Computed values

According to PBEsol, the bcc Ta(110)/fcc Ir(111) interface (listed bottom to top, common cell with 5:6 surface unit cells, peak strain 0.6%, successive crystals' close-packed directions rotated 19°) (remark: the same calculation in r2SCAN missed its lab check; an idealized interface) has a Ta/Ir work of adhesion, Ta lower and Ir upper of 5.75 J/m^2.